{"compound": "Ba2Mg2SiGe", "space_group": "Pmc2_1", "method": "DFT-r2SCAN", "bulk modulus B [GPa]": 32}
{"compound": "K2CdGeCl6", "space_group": "R3", "method": "PET-OMat-S (machine-learned potential)", "bulk modulus B [GPa]": 25}
{"compound": "Ga3AlSeS5", "space_group": "Cm", "method": "PET-OMat-S (machine-learned potential)", "bulk modulus B [GPa]": 28}
{"compound": "ZnCdAl4O8", "space_group": "C2/m", "method": "HISS", "bulk modulus B [GPa]": 220}
{"compound": "SnGeSi2O8", "space_group": "C2/m", "method": "DFT-PBEsol", "bulk modulus B [GPa]": 251}
{"compound": "Na2AgAsS4", "space_group": "I-4", "method": "DFT-PBEsol", "bulk modulus B [GPa]": 31}
{"compound": "Cu2P", "space_group": "Fm-3m", "method": "DFT-r2SCAN", "bulk modulus B [GPa]": 130}
{"compound": "TlPbBr3", "space_group": "R3c", "method": "DFT-PBEsol", "bulk modulus B [GPa]": 21}
{"compound": "HfTiCSb", "space_group": "P6_3mc", "method": "DFT-PBEsol", "bulk modulus B [GPa]": 151}
{"compound": "Hf2Ti2CN3", "space_group": "P-3m1", "method": "DFT-HSE06", "bulk modulus B [GPa]": 272}
{"compound": "Be2Cd2SeTe3", "space_group": "Amm2", "method": "DFT-PBEsol", "bulk modulus B [GPa]": 52}
{"compound": "CdHg4S5", "space_group": "Imm2", "method": "PET-OMat-S (machine-learned potential)", "bulk modulus B [GPa]": 49}
{"compound": "Ba2SrIn3Sn3H3", "space_group": "R3", "method": "PET-OMat-S (machine-learned potential)", "bulk modulus B [GPa]": 34}
{"compound": "Au2AgZn", "space_group": "P4mm", "method": "PET-MAD-S 1.6 (machine-learned potential)", "remark": "doubtful: it relaxed to a cell whose proportions differ from the given one's by over 8%", "bulk modulus B [GPa]": 102}
{"compound": "TiVGe", "space_group": "Ima2", "method": "DFT-PBEsol", "bulk modulus B [GPa]": 161}
{"compound": "Sn4BN3", "space_group": "Pm-3m", "method": "DFT-HSE06", "bulk modulus B [GPa]": 160}